Simulation summary

La2Mn6Rh7WO24 (space group P-1, No. 2) by HSE06 → largest atomic magnetic moment 4.06 μB, magnetization 0.19 T, energy of the lowest non-ferromagnetic order relative to the ferromagnetic state -4 meV per magnetic atom
Ca2RuGe2 (space group C2/m, No. 12) by r²SCANh → formation enthalpy -0.63 eV/atom